DFT results

According to DFT-HSE06, AgCuZnSnTe4 [I-4] has a computed direct band gap of 0.44 eV and a computed band gap with SOC of 0.20 eV. At the DFT-r2SCAN level, Ca2GeO4 [I4_1/acd] shows a computed direct band gap of 4.36 eV. According to DFT-HSE06, Ge2As2O7 [P-1] has a computed direct band gap of 5.45 eV, a computed band gap with SOC of 5.43 eV, a crystal density of 3.38 g cm⁻³ and a ΔE vs. competing phases of 40 meV per atom. At the DFT-HSE06 level, Cd2OSe [I-42d] shows a computed direct band gap of 0.84 eV, a computed band gap with SOC of 0.81 eV, a crystal density of 6.14 g cm⁻³ and a ΔE vs. competing phases of 63 meV per atom. According to DFT-HSE06, Sc2Se3 [Fddd] has a computed direct band gap of 1.47 eV and a computed band gap with SOC of 1.30 eV. In experiments on it, the band gap is 2.13 eV. According to DFT-HSE06, MgHgF4 [Cmc2_1] has a computed direct band gap of 3.91 eV. According to DFT-HSE06, calcite-type MgCO3 has a computed direct band gap of 7.69 eV. At the DFT-HSE06 level, Sb2OF8 [C2/c] shows a computed direct band gap of 4.95 eV. At the DFT-HSE06 level, Na3Mg2F7 [I4/mmm] shows a computed direct band gap of 8.45 eV. At the DFT-r2SCAN level, Ba4NiRe2O12 [R3m] shows a computed direct band gap of 1.79 eV. At the r²SCAN+rVV10 level, Rb4SBr2 [I4_1/amd] shows a computed direct band gap of 2.25 eV. According to DFT-r2SCAN, LiSi3P3 [Pmc21] has a computed direct band gap of 1.23 eV. According to HSEsol, Ag18Bi5RhSe18 [P1] has a computed direct band gap of 0.96 eV, a crystal density of 7.54 g cm⁻³ and a ΔE vs. competing phases of 63 meV per atom. According to DFT-HSE06, Sc3GaO6 [R-3] has a computed direct band gap of 6.40 eV. At the r²SCANh level, HgZnO2 [R-3m] shows a computed direct band gap of 2.07 eV, a crystal density of 9.25 g cm⁻³ and a ΔE vs. competing phases of 67 meV per atom. At the DFT-HSE06 level, PbTeSe3 [Pnma] shows a computed direct band gap of 1.46 eV. According to DFT-HSE06, ZnAlAsS [Pmn2_1] has a computed direct band gap of 2.60 eV and a computed band gap with SOC of 2.56 eV. At the DFT-HSE06 level, wulfenite (PbMoO4) [I41/a] shows a computed direct band gap of 3.76 eV. At the DFT-HSE06 level, orthorhombic perovskite CaHfO3 shows a computed direct band gap of 6.15 eV, a crystal density of 6.96 g cm⁻³ and a ΔE vs. competing phases of -34 meV per atom. According to r²SCAN0, Bi11MnF36 [C2] has a computed direct band gap of 5.24 eV, a crystal density of 8.22 g cm⁻³ and a ΔE vs. competing phases of 33 meV per atom. According to DFT-HSE06, K2ZnSnSe4 [I-42m] has a computed direct band gap of 2.81 eV and a computed band gap with SOC of 2.67 eV. According to DFT-HSE06, Cu2Al2TeSe3 [C2] has a computed direct band gap of 2.09 eV and a computed band gap with SOC of 2.01 eV. According to DFT-HSE06, LiNbO3-type ZnTiO3 [R3c] has a computed direct band gap of 4.65 eV. In experiments on ZnTiO3 (R-3), the band gap is 3.06 eV. According to DFT-HSE06, LaNb3O9 [P2_1/m] has a computed direct band gap of 5.07 eV, a crystal density of 4.86 g cm⁻³ and a ΔE vs. competing phases of 77 meV per atom.